DFT results

compound & space group & system & method & remark & result \\
\hline
nickel titanium & Cmcm & - & r2SCAN+rVV10 & - & density of states N(E) averaged over approximately EF ± 0.4 eV 0.806 states/eV per atom \\
ordered Ta0.8125Nb0.1875 & Amm2 & neutral Ta vacancy defect (site 2 of 7), supercell size: 32 atoms, chemical potential limit: Nb-rich & r2SCAN+SOC & doubtful: it includes the strain energy of another functional's geometry & defect formation energy 2.91 eV \\